Simulation summary

We ran HSE on the (112̄0) surface of SrCaAu₂Zn₂ [P3̄m1, No. 164] (11.3 Å film) (remark: doubtful: it includes the strain energy of another functional's geometry) and found that its surface energy is 0.8 J/m2.

When the (001) surface of Ti₃W [Cmcm, No. 63] (4.4 Å film) is calculated with WC, the electronic density of states near the Fermi level (within about 0.2 eV) is 1.519 states/eV per atom.

We ran rev-vdW-DF2 on a neutral C interstitial in Ta6NbMo [Cmmm] (32-atom cell, from the pure elements) (remark: doubtful: it includes the strain energy of another functional's geometry) and found that its E_form is -1.1 eV.

When the (100) surface of Ni₄GeSi [Pmn2₁, No. 31] (7.5 Å film) is calculated with LDA, the electronic density of states near the Fermi level (within about 0.2 eV) is 0.666 states/eV per atom.